{"formula": "In2Al2P3Sb", "sg": "Cm", "case": "on the lattice of In2Al2As3Sb", "xc": "DFT (PBEsol)", "remark": "without LO-TO splitting", "top zone-centre optical mode [cm-1]": 381}
{"formula": "PdIn", "sg": "Pm-3m", "case": "-2% biaxial strain in the (111) plane", "xc": "PET-MAD-S 1.6 (machine-learned potential)", "remark": "without LO-TO splitting", "top zone-centre optical mode [cm-1]": 153}
{"formula": "lithium copper titanium telluride (LiCu3TiTe4)", "sg": "P-43m", "xc": "HSE06 hybrid DFT", "remark": "without LO-TO splitting", "top zone-centre optical mode [cm-1]": 297}
{"formula": "Au2ZnSiSe2S2", "sg": "C2", "xc": "MACE-MPA-0 (machine-learned potential)", "remark": "doubtful: it relaxed to a cell whose proportions differ from the given one's by over 8%; without LO-TO splitting", "top zone-centre optical mode [cm-1]": 462}